Simulation summary

Q: What does r2SCAN+rVV10 give for Sr<sub>4</sub>Ti<sub>3</sub>O<sub>10</sub>:La,Sc (RP structure, 2 La_Sr and 2 Sc_Ti per 2 f.u.) (most stable configuration found, fully relaxed cell, P1 symmetry) (remark: not checked against measurements; the Ruddlesden-Popper cell can't hold tilts that may lower it)?
A: The mean titanium–ligand distance is 1.955 Å, the d<sub>min</sub> of Ti bonds is 1.913 Å, the effective coordination number (ECoN) of Ti is 5.9, the maximum atomic displacement of Ti relative to its ideal position is 0.10 Å and the maximum atomic displacement of O relative to its ideal position is 0.45 Å.

Task: estimate the PBEsol result for substitutional carbon next to an interstitial oxygen atom in germanium (at the measured lattice, charge 0, Cs symmetry, local vibrational mode: the highest of 5, an asymmetric Ge-O-Ge stretch).
Answer: harmonic wavenumber for a supercell of 64 lattice sites with single-k-point sampling 828 cm⁻¹

Task: estimate the r2SCAN+rVV10 result for the band of the Si-O stretch of O bonded to Ru and Si (one mode per cell) at the reacting site after the step O-Ru(C5H5)* + H2O + H2O → O-Ru(OH)* + CpH + H2O (earlier: RuCp2 binds at O-H and loses Cp as CpH) on (101) surface of α-cristobalite SiO<sub>2</sub> with 4.9 Q³ silanols/nm² (A<sub>cell</sub> = 1.6 nm²) (remark: such values missed their lab check in r2SCAN+rVV10; the product may have lower forms).
Answer: harmonic frequency 1037 cm⁻¹ and harmonic vibrational frequency upon H-to-D isotopic substitution 1036 cm⁻¹

Task: estimate the r²SCAN result for a periodically ordered alloy containing 1 As_W per 16 W lattice sites in wolfram in Im-3m, No. 229 (neutral W<sub>15</sub>As supercell, space group Pm-3m, uniaxial tension along [100], transverse stresses relaxed).
Answer: lateral strain normal to both the tensile axis and [010] at 1% elongation -0.3 %, lateral strain normal to both the tensile axis and [010] at 2.5% elongation -0.8 %, lateral strain normal to both the tensile axis and [010] at 5% elongation -1.5 %, lateral strain normal to both the tensile axis and [010] at 7.5% elongation -2.3 %, lateral strain normal to both the tensile axis and [010] at 10% elongation -3.1 % and lateral strain normal to both the tensile axis and [010] at 12.5% elongation -3.9 %